compound	space group	theory	computed electronic band gap [eV]
CuMg$_{4}$O$_{5}$	C2/m, monoclinic	r²SCAN+U	1.60